At the PBE level, rhombohedral VTiO3 (#148) (biaxially strained by -1% in the (0001) plane) (remark: not the ground state) shows a strain normal to the (0001) plane of 1.009 %.

At the PBEsol level, rhombohedral AlAg (#166) (biaxially strained by +2.4% in the (0001) plane) shows a strain normal to the (0001) plane of -1.499 %.

According to PBEsol, rhombohedral ZrSiC2 (#160) (biaxially strained by +1.2% in the (0001) plane) has a strain normal to the (0001) plane of -0.646 %.

At the PBEsol level, rhombohedral ordered Cd0.5Hg0.5ZrS3 (#155) (biaxially strained by -0.8% in the (0001) plane) shows a strain normal to the (0001) plane of 1.095 %.

At the PBE+D3(BJ) level, rhombohedral Sb2Se2Te (#166) (biaxially strained by +2% in the (0001) plane) shows a strain normal to the (0001) plane of -2.194 %.

According to LDA, Au2AgSn (P-6m2) (-1% biaxial strain in the (0001) plane) has a strain normal to the (0001) plane of 1.705 %.

According to PBE, InGaZnO4 (R3m) (+1.5% biaxial strain in the (0001) plane) has a strain normal to the (0001) plane of -1.425 %.

According to PBEsol, ilmenite-type ZnSnO3 (R-3) (+1.5% biaxial strain in the (0001) plane) has a strain normal to the (0001) plane of -1.377 %.

According to PBE+D3(BJ), In2SeS (R3m) (+1.5% biaxial strain in the (0001) plane) has a strain normal to the (0001) plane of -1.285 %.

At the PBEsol level, SbInNi2O6 (R3) (+2% biaxial strain in the (0001) plane) shows a strain normal to the (0001) plane of -2.258 %.

At the LDA level, rhombohedral ordered PbSe0.25Te0.75 (#166) (biaxially strained by -2.4% in the (0001) plane) shows a strain normal to the (0001) plane of 2.711 %.

According to PBEsol, Ga5P2As3 (R3m) (-3% biaxial strain in the (0001) plane) has a strain normal to the (0001) plane of 1.449 %.

At the r2SCAN level, trigonal Ga2InSc3N6 (#156) (biaxially strained by -1.2% in the (0001) plane) shows a strain normal to the (0001) plane of 0.542 %.

At the PBE+D3(BJ) level, tetradymite-type Sb2SeTe2 (R-3m) (+2% biaxial strain in the (0001) plane) shows a strain normal to the (0001) plane of -2.198 %.

According to LDA, trigonal Fe2Mn (#164) (biaxially strained by -3% in the (0001) plane) has a strain normal to the (0001) plane of 1.633 %.

At the r2SCAN level, TaVN2 (P-6m2) (-1% biaxial strain in the (0001) plane) shows a strain normal to the (0001) plane of 0.318 %.